1. reaction MoCp2Cl2* + H* → MoCpCl2* + CpH* on Mo(110): harmonic transition-state theory on rev-vdW-DF2 (remark: this method missed its lab check on barriers; the barrier may be far too high, as the path may not begin at the reactant's lowest pose; only an estimate, as no saddle converged; further bonds break past the saddle) 200 °C forward rate constant per site at unit coverages, log10(k/s⁻¹) 1.7, 300 °C forward rate constant per site at unit coverages, log10(k/s⁻¹) 3.7, 400 °C forward rate constant per site at unit coverages, log10(k/s⁻¹) 5.1, log10(k_rev/s⁻¹) at 300 °C, per site at unit coverages -14.7
2. otherwise clean Si(001)-2×1, band of the C-H stretch of CH bonded to three Si (one mode per cell) at the reacting site before the step Cl* + H* → HCl(g) (at neighbouring atoms of two dimers in one row (Si-Cl and C-H)), 2.4 nm² cell: r2SCAN+rVV10 harmonic frequency ω 3001 cm^-1, anharmonicity-corrected wavenumber (Morse model) 2867 cm^-1, harmonic band position after H → D exchange 2202 cm^-1
3. elementary step CH3CH(CH3)NC(CH2)NCH(CH3)CH3* → CH3CH(CH3)NC(CH2)NC(CH3)CH3* + H* on the Al/Cu-terminated η2-CuAl(001) surface, with cell axes ordered b < c < a: RPBE//rev-vdW-DF2 activation barrier relative to the adsorbed reactant 1.34 eV
4. reaction Ru(Me-amd)2(CO)2* → Ru(Me-amd)(CO)2* + Me-amd* on Ru(10-15) precovered with 5.9 NH per nm², 1.69 nm² cell, Me-amd: N,N'-dimethylacetamidinate: rev-vdW-DF2 (remark: the layer rearranges into a higher form than its reference, and a lower one may exist; the search may have missed a lower arrangement of the layer) d(Ru–N) at the transition state for the bond being cleaved 2.63 Å, absolute value of the transition-state imaginary frequency, frozen slab 78 cm^-1, net charge on the adsorbate at the saddle point (Bader partitioning) -1.05 e, zero-point energy contribution to the forward activation barrier 0.04 eV
5. hydroxylated α-Al2O3(0001) slab bearing 15.3 bridge-bonded OH per nm², etch step *Al + *OH + HF(g) + HF(g) → *Al-F + HF(g) + H2O(g) (HF turning OH into H2O, with a second HF as the proton's relay), A = 1.37 nm² per surface cell: r2SCAN+rVV10 (remark: not checked against measurements; a barrierless path may exist; a better way to the gas may need less; a higher saddle may lie on the way; a lower path may exist; a surface atom is also pulled from its site; the saddle covers only a later part of the step) effective barrier including desorption, defined as the largest rise from any state to a later state 3.41 eV
6. AlN, tungsten atom occupying an aluminum lattice site, charge +1, spin 1, about C3v symmetry, nucleus: Al with 4 N at 1.89 to 1.91 Å, 3.26 Å from the atom with the most spin, mean of 3 alike: HSE Voronoi atomic spin population ρ 0.012 electrons, s-orbital spin population in the atom's PAW sphere 0.002 electrons, PAW-sphere p spin population of the atom 0.005 electrons, integrated d spin density inside the atomic PAW sphere 0.002 electrons
7. hydroxylated monoclinic HfO2(-111), with 2.3 terminal OH and 2.3 bridging OH per nm², then modified (OH replaced by Cl: 3.1 per nm²), recoil ejection of Hf from the surface, kick along the outward normal to the Hf atom, which has 5 Hf-O and 2 Hf-Cl bonds to the surface and lies 1.83 Å below the highest atom, 1.31 nm² cell at 0 K, one trajectory after a recoil of 20.13 eV, the departing fragment being the kicked atoms with any ligands that hung on them, less any that have broken away: r2SCAN molecular dynamics KE_⊥ of the departing fragment at 11.8 fs 18.09 eV, KE_⊥ of the departing fragment at 23.8 fs 14.18 eV, KE_⊥ of the departing fragment at 37.3 fs 10.43 eV, KE_⊥ of the departing fragment at 53.8 fs 6.93 eV, KE_⊥ of the departing fragment at 74.8 fs 3.45 eV, KE_⊥ of the departing fragment at 104.8 fs 1.37 eV
8. beta-Si3N4 (space group P63/m, No. 176), defect pair of a hafnium atom occupying a silicon lattice site and a magnesium atom occupying a silicon lattice site, charge -1, spin 1/2, about Cs symmetry, nucleus: Si with 4 N at 1.73 to 1.75 Å, 3.23 Å from the atom with the most spin, mean of 2 alike: PBEsol on HSE06 geometries Voronoi atomic spin population ρ 0.001 electrons
9. HfSe2 under HfSSe (Se-Hf-S from the bottom), AbC AcB-stacked bilayer, atomic planes listed from the bottom, A/B/C for anions, layers strained to share one in-plane unit cell: DFT-LDA (remark: not checked against measurements; rough, as the gap is nearly or fully closed) vertical distance between the nearest atomic planes of adjacent layers 2.966 Å, potential step (top vacuum minus bottom vacuum) 169.1 mV, frequency of the shearing vibration between rigid layers 13.1 cm^-1, layer-breathing phonon frequency with the layers treated as rigid 30.2 cm^-1
10. protolytic elimination of HI from HfI4 + CH3CH2OH to form Hf(CH3CH2O)I3 in the gas phase: ωB97X-D3(BJ) ΔrS(298 K, 1 bar) 3.6 J/(mol K), vibrational zero-point term in ΔrH -12.6 kJ mol⁻¹
11. SiO2(101) (α-cristobalite, 4.9 single silanols/nm²), reaction O-SiH(NMe2)(OH)* + H2O → O-SiH(OH)2* + HNMe2 (co-reactant's ligand exchange; following O-H* + SiH(NMe2)3 → O-SiH(NMe2)2* + HNMe2 and then O-SiH(NMe2)2* + H2O → O-SiH(NMe2)(OH)* + HNMe2; the grafted Si is bonded to one O of the surface), lateral cell size 1.63 nm²: r2SCAN+rVV10 vacuum-referenced highest occupied level of the unreacted slab -6.51 eV, vacuum-aligned lowest empty level of the slab before the surface reaction -1.28 eV, change in outward dipole moment per cell from the initial surface to the transition state 0.20 e Å
12. Hf(NEtMe)4 adsorbed on bare Pd(111), coverage 0.61 per nm², intact: rev-vdW-DF2 (remark: the same calculation in r2SCAN+rVV10 missed its lab check) electronic adsorption energy ΔE_ads, exothermic negative -3.00 eV